Calculated properties

PBEsol gives Y2PbTe4 (space group C2/m) a transverse speed of sound in a polycrystal of 1.641 km/s and an elastic Debye temperature of 166.3 K.
PBEsol gives H_O (site 1 of 6) in Y4Zr3O12 (space group P-1) (1 of 24 replaced) a substitution energy of 5.57 eV.
N12 gives Ta2Co5NiAl4 (space group I4/mmm) an energy of formation of -0.54 eV/atom.
rev-vdW-DF2 gives Zr3SnSe6Te2 (space group P1) a density of 5.577 g/cm³, a mean distance to the nearest neighbour of 2.710 Å, a lattice constant a of 6.684 Å, a lattice constant b of 7.732 Å, a lattice constant c of 7.829 Å and a mean distance from Zr to its 6 nearest neighbours of 2.762 Å.